Calculated properties

formula & symmetry & theory & result \\
\hline
BAl₃Sb₂As₂ & Amm2 & PBE+D4 & atomic volume 23.2 Å³/atom \\
Co₂Ni₂SiGe & P3m1 & DFT (PBEsol) & N(E) within ~0.2 eV of EF 0.759 states/eV per atom; DOS spin polarization near EF -7.24 %; maximum atom-resolved spin moment 0.107 μ_B \\